a perovskite-type CaTiO3/CaHfO3 superlattice with (111) interfaces (repeat unit of 1 + 1 cation layers, cell fully relaxed in P21/c, pseudocubic a, b, c from shortest to longest, fixed-cell monodomain response at 0 K) was studied in DFT (LDA) (remark: the same calculation in r2SCAN+rVV10 missed its lab check; r2SCAN+rVV10 overestimates undoped CaTiO3's permittivity), where its dielectric constant κ normal to the layers, averaged over the field range ±1 MV/cm equals 43.8, its out-of-plane polarisation induced by a field of 1 MV/cm equals 3.79 μC/cm² and its energy storage density (ESD) for a cross-plane field of 1 MV/cm equals 1.89 J/cm³.

the Wulff shape of polar orthorhombic (Pca21) Hf0.5Zr0.5O2 (polar axis c, with water at a chemical potential of -1.0 eV from a free molecule's energy at 0 K, built from the faces (001), (010), (011), (100), (101), (110), (111)) was studied in r2SCAN+rVV10 (remark: not checked against measurements), where its proportion of the surface exposed as (010) faces equals 8 % and its proportion of the surface exposed as (011) faces equals 7 %.

SiHCl3 on the Ni/Si-terminated NiSi(010) surface (b < a < c setting) was studied in detailed balance with unit sticking on optB88-vdW//rev-vdW-DF2 (remark: the same calculation in rev-vdW-DF2 missed its lab check on binding energies; some starts fell apart, so it may be short-lived), where its log₁₀ of the desorption rate coefficient in s⁻¹ at 200 °C equals 7.0, its log₁₀ of the desorption rate coefficient in s⁻¹ at 300 °C equals 8.7 and its log₁₀ of the desorption rate coefficient in s⁻¹ at 400 °C equals 9.9.

Brittle cleavage on a (-111) plane containing an interstitial hydrogen layer in monoclinic HfO2 (P21/c, monoclinic) (monoclinic baddeleyite setting a < b < c with β = 100°, coverage 4.57 H nm⁻² = 2 per 1×1 in-plane cell, no net charge, cut through a 0.67 Å interplanar gap, both surfaces O-terminated) was studied in DFT (r2SCAN) (remark: on a k-mesh that may miss the band edges), where its calculated Eg with the two halves rigidly pulled apart by 0.25 Å equals 4.40 eV, its calculated Eg with the two halves rigidly pulled apart by 0.39 Å equals 4.26 eV, its calculated Eg with the two halves rigidly pulled apart by 0.45 Å equals 4.21 eV, its calculated Eg with the two halves rigidly pulled apart by 0.65 Å equals 4.04 eV, its calculated Eg with the two halves rigidly pulled apart by 0.9 Å equals 3.88 eV and its calculated Eg with the two halves rigidly pulled apart by 1.4 Å equals 3.66 eV.

inward hopping of B atoms at the TiSi(210) surface with Si/Ti termination (axes b < c < a, 1.0 B atoms/nm², from its most stable site up to 2.15 Å deep to that 2.15 to 4.3 Å deep) was studied in BEEF-vdW + harmonic transition-state theory on rescaled rev-vdW-DF2 geometries and vibrations (remark: not checked against measurements; run without spin, though it may be magnetic; a host atom moved far off its site), where its lg(k/s⁻¹) at 200 °C equals -18.1, its lg(k/s⁻¹) at 300 °C equals -12.7 and its lg(k/s⁻¹) at 400 °C equals -8.9.

Within optB88-vdW//rev-vdW-DF2, Si3H8(ads) → SiH3SiH2(ads) + SiH3(ads) on NbSi2(10-12) (Si termination, Nb precoverage 16.9 nm⁻²) (surface cell area 1.53 nm²) (remark: the same calculation in rev-vdW-DF2 missed its lab check on clean surfaces' barriers; the surface itself rearranges; the layer rearranges into a lower form than its reference; the layer is metastable; only an estimate, as no saddle converged; a reactant or product has no intact minimum) is found to have a saddle-point energy with respect to the gaseous reactant of -2.38 eV.

Within HSE06 ΔSCF on r2SCAN+rVV10 geometries, a C atom (in C6H16NSi; bonded to 3 H and C; C-C 1.54 Å; one of 3 alike) of reacted SiH3(NiPr2) (split into C6H16NSi (on Al and N) and H (on Al)) on clean AlN(10-10) surface (surface coverage 1.08 nm⁻²) (remark: not checked against measurements; other products may be lower) is found to have a C 1s core-level shift with respect to C bound to 3 H and another C in gaseous SiH3(NiPr2) of 0.05 eV.

Within HISS, Si on the Zn site complexed with an O vacancy in wurtzite ZnO (total magnetic moment 1 μB for q = +3 and 0 μB for q = +2) (remark: one charge is never the lowest (negative U); the pair isn't bound at some charges; from an extrapolated curve; such barriers missed their lab check, and real ones can be far lower) is found to have a classical barrier to electron trapping by the defect in charge state +3, from configuration-coordinate curves of 0.10 eV.

Within hybrid DFT (HSE06), Ga on the Si site complexed with interstitial K in alpha-quartz SiO2 (P3221, trigonal) (most stable geometry for each charge state) (remark: not checked against measurements) is found to have an ε(+/0) − Ev of 0.61 eV.

Within DFT (r2SCAN), fluorine segregated at the Cu(111)∥C-terminated 3C-SiC(-1-1-1) coincidence interface (one solute atom per 0.72 nm², with SiC strained -1.4% and -1.4% to fit a 13:9 surface-cell match at 13.9° rotation) (remark: not checked against measurements; an idealized interface, with no sites tried inside the SiC) is found to have a ΔE_seg (free surface) for a solute moving from a bulk Cu substitutional site onto the Cu fracture surface, negative if bound of -2.43 eV.

A Cl atom (bonded to Mo) of intact adsorbed MoCl5 on bare C54-phase TiSi2(001) (surface coverage 0.64 nm⁻²) was studied in r2SCAN ΔSCF on r2SCAN+rVV10 geometries (remark: not checked against measurements; the thin slab distorts; the surface is metastable, as it has a lower form; at best metastable, as a reacted form is lower), where its Cl 2p3/2 BE shift, initial-state part (adsorbate-free surface WF added, reference: Cl bonded to H in gas-phase HCl) equals -2.92 eV.

Al on the La site complexed with Zr on the La site in hexagonal La2O3 (P-3m1, trigonal) (charge -1, atom: O with 1 Al at 1.77 Å, 1 Zr at 2.38 Å and 2 La at 2.48 to 2.49 Å, 1.8 Å from the defect) was studied in PBEsol ΔSCF on r2SCAN geometries (remark: such values missed their lab check), where its O 1s core-level shift relative to the same site in the perfect crystal equals 0.43 eV and its O 1s core-level binding energy shift relative to the average over O sites in the perfect crystal equals 0.56 eV.

A Zn atom (bonded to 5 O; 2.75 Å from the defect) at interstitial H (charge -1; as H on metal; nearest metals Zn at 1.7 Å, Ga at 1.8 Å, Zn at 2.6 Å, Ga at 2.7 Å and Zn at 2.7 Å) in amorphous gallium zinc oxide with an atomic Ga:Zn ratio of 1:1 was studied in DFT (r2SCAN) (remark: such values missed their lab check; a learned potential made the glass; usually not the lowest form at this charge; the sign means little, as η is near 1), where its ⁶⁷Zn NMR quadrupolar coupling parameter C_Q equals 12.8 MHz and its asymmetry parameter η of the electric field gradient tensor equals 0.97.

Within DFT (r2SCAN), an In atom (bonded to 6 O at 2.11 to 2.29 Å) in non-crystalline In–Ga–Zn oxide with [In]:[Ga]:[Zn] = 4:1:1 (undefected host, quenched structure no. 6) (remark: such values missed their lab check, which had only other elements; a learned potential made the glass) is found to have a ¹¹⁵In NMR quadrupolar coupling parameter C_Q of 112 MHz and an asymmetry parameter η of the electric field gradient tensor of 0.65.

Within r2SCAN on HSE06 geometries, Hf on Ga's site next to interstitial O in β-Ga2O3 (C2/m) (charge 0, spin 1/2, on the Ga site with 6 O at a mean 2.00 Å, about C1 symmetry, nucleus: Ga with 5 O at 1.86 to 2.00 Å, 2.0 Å from the atom with the most spin) (remark: this charge is never the stable one) is found to have a ⁶⁹Ga quadrupolar coupling constant CQ of 20.8 MHz and a N↑ − N↓ in the atom's Voronoi cell of -0.009 electrons.

Within PBEsol on HSE06 geometries, Al on Ga's site next to Fe on Ga's site in wurtzite GaN (P63mc) (charge 0, spin 5/2, about C1 symmetry, nucleus: Ga with 4 N at 1.95 Å, 3.2 Å from the atom with the most spin) is found to have a ⁶⁹Ga quadrupolar coupling constant CQ of -2.22 MHz and a N↑ − N↓ in the atom's Voronoi cell of 0.014 electrons.

a free-standing (001) film of 6 cation layers cut from polar orthorhombic (Pca21) ZrO2 (polar axis c, with 1 × (O²⁻ added on the positive face and O²⁻ taken off on the negative face) per 27 Å² cell, faces named by its polarization as cut) was studied in one-shot HSE06 on r2SCAN+rVV10 orbitals and geometries (remark: not checked against measurements; the film left that phase as it relaxed, and what it became depends on the search; rough, as the bare film leaves this phase), where its reaction energy ΔEr for placing charges on the bare slab's two surfaces (per pair, exothermic if negative) equals 0.000 eV.

Within r2SCAN+rVV10, the reaction Al* + F* + CH3COOH(g) → Al(CH3COO)* + HF(g) at a top Al atom (originally bonded to 5 F) on surface site with coordination number 5 on α-AlF3(01-12) (1.92 nm² surface cell) (remark: not checked against measurements) is found to have a ΔE_uptake of the ligand of -1.27 eV.

Within DFT (r2SCAN), rhombohedral GeTe (R3m, rhombohedral) (polar rhombohedral, (0001) plane sheared in the [-12-10] direction, all other stresses relaxed to zero) is found to have an initial shear modulus of 18.2 GPa.

interstitial C near the interface of Al2O3 on 4H-SiC(0001) (0.7 Å into the amorphous Al2O3 from interface 1, the Si face, (0001), of 4H-SiC against Al2O3, bonded to 1 C + 3 Si at charge +2, bonded to 4 Si at charge -2) was studied in DFT (r2SCAN) (remark: one site in one model; a metastable level in HSE06; includes a wider rearrangement of the stack; its depth differs with its charge; the same calculation in HSE06 missed its lab check), where its (+2/+1) charge transition level above the VBM of 4H-SiC equals 2.28 eV.

The reaction Cl* + H* → HCl(g) (recombinative desorption) at two top atoms that face each other across a trough (In-Cl and As-H) on otherwise clean InAs(110) (1.57 nm² cell) was studied in transition-state theory on ωB97M-V//r2SCAN+rVV10 (remark: r2SCAN+rVV10 missed its lab check on barriers; the products lie above the transition state), where its log10 of k in 1/s for the activated step at a temperature of 400 °C equals 7.4, its log10 of k in 1/s for the activated step at a temperature of 550 °C equals 8.3 and its log10 of k in 1/s for the activated step at a temperature of 700 °C equals 8.9.

Within RPBE, LiIr3 (Imm2) (remark: not checked against measurements) is found to have a λep of 0.455, a transport e-ph coupling strength in the a direction, λtr,a of 0.503, a transport electron-phonon coupling constant λtr along b of 0.471, a λtr along the c axis of 0.490 and a logarithmic mean phonon energy, ω_log of 14.9 meV.

the clean InP(110) surface after uptake of 16.3 O atoms/nm² (1.47 nm² surface cell) was studied in HSE06//r2SCAN+rVV10 (remark: a rebuilt layer, which a real surface needn't reach; r2SCAN+rVV10 missed its lab check on level shifts), where its shift of the vacuum level from the unmodified surface, relative to the potential deep in the slab equals 1.28 eV.

Interstitial N in cubic RuTi (Pm-3m, cubic) (ground-state configuration, N adjacent to 2 Ru and 4 Ti, for NH3 reacting to give dissolved N and free H2) was studied in r2SCAN+rVV10 on rescaled r2SCAN geometries (remark: not checked against measurements), where its dissolution energy neglecting zero-point vibrations equals 0.70 eV and its heat of solution with the ZPE correction calculated in r2SCAN equals 0.28 eV.

the aqueous half-reaction [TiO2Cl(OH)]²⁻ + H2O + H⁺ + e⁻ ⇌ [TiCl(OH)4]²⁻ was studied in LC-ωPBE-D3(BJ)/SMD//B3LYP-D4 with no outer waters (remark: the same calculation in ωB97M-V/SMD missed its lab check; the method's mean absolute error on like measurements is 0.44 V), where its standard reduction potential E° versus the standard hydrogen electrode equals -0.05 V.

Within DFT (r2SCAN), an O atom (bonded to 1 In, 1 Ga and 2 Zn; 2.83 Å from the defect) at an O vacancy holding two H (charge 0; as two H on metals; the missing O was bonded to 1 In, 1 Ga and 1 Zn; nearest metals Zn at 1.8 Å, Ga at 2.1 Å, In at 2.6 Å, Ga at 3.1 Å and Ga at 3.2 Å) in non-crystalline In–Ga–Zn oxide with [In]:[Ga]:[Zn] = 1:2:1 (remark: not checked against measurements; a learned potential made the glass; with the core hole its sign may differ) is found to have an initial-state ΔBE(O 1s) vs. the O mean in the defect-free film of 0.17 eV and an initial-state oxygen 1s core-electron binding energy minus that of the same atom without the defect of 0.04 eV.

Within DFT (PBEsol), Ru diffusion along the coincidence interface of Rh(111) with β-Si3N4(0001) (matched at 25:3 surface cells, rotated by 30°, Si3N4 strained by 2% and 2%) (remark: the same calculation in r2SCAN missed its lab check; an idealized interface; not relaxed in its magnetic state) is found to have an energy of the segregated solute minus that at its most stable site in bulk Rh of -0.09 eV.

Within rev-vdW-DF2 on r2SCAN+rVV10 geometries, the reaction Ta-N + NH3 → Ta-NH2 + H-N of one molecule with one Ta-N bond in amorphous Ta3N5 (at one 2.2 Å bond picked for a low transition state and for a low product, with the attacked Ta bonded to 6 N, and the leaving N to 3 Ta at angles of 94° and 172° to the bond) (remark: barely checked against measurements; a learned potential made the glass; other bonds change too; probably about 0.2 eV too low, to judge by coupled cluster on molecules; the search is unsure in glasses with a metal; next to no barrier is left with zero-point energy; the attacked bond doesn't fully break) is found to have an energy barrier relative to the most stable pre-reaction complex at the bond of 0.03 eV.

Pb_Al at the Σ7 (321)[-111] STGB in fcc Al (one Pb per 0.30 nm² of grain boundary, 0 K tensile test along the boundary normal without Poisson contraction, 52-site bicrystal, smallest width 4.9 Å, boundary separation 14 Å, strain referenced to the pristine bicrystal length, tensile positive) was studied in DFT (PBEsol), where its normal stress at 0% elongation equals -2.0 GPa, its normal stress at 3% elongation equals 1.4 GPa, its normal stress at 6% elongation equals 3.0 GPa, its normal stress at 9% elongation equals 4.4 GPa, its normal stress at 12% elongation equals 5.4 GPa and its normal stress at 15% elongation equals 6.7 GPa.

One Ne atom in amorphous ZnSnO3 network (most favorable site in one cell, center to nearest glass atom 2.23 Å before insertion, shortest contact after insertion 2.47 Å for Ne–O) was studied in r2SCAN+rVV10 (remark: not checked against measurements; a learned potential made the glass; a lower site may be missing), where its solution energy E_sol (gas-phase reference, negative = bound) equals 0.53 eV and its ZPE correction to the solution energy equals 0.04 eV.

Co on the B site in zinc-blende BN (charge 0, spin 1, about Cs symmetry, nucleus: B with 4 N at 1.53 to 1.58 Å, 2.6 Å from the atom with the most spin, mean of 2 alike) was studied in PBEsol on HSE06 geometries (remark: the sign means little, as η is near 1), where its e²qQ/h for ¹¹B equals 0.20 MHz.

Within DFT (r2SCAN), a pair of W atoms, each substituting for Cu, in cubic Cu (Fm-3m, cubic) (separated by 2.48 Å, their lattice sites by 2.53 Å, 4 host atoms adjacent to both, 108-site supercell) is found to have a relaxation volume difference ΔΩ_rel (pair minus sum of isolated defects) of 0.4 Å³, a largest displacement among the host lattice atoms of 0.11 angstrom, a W Bader charge of 0.48 e, a nearest W–Cu separation of 2.58 angstrom and a displacement of W from the ideal lattice site of 0.02 angstrom.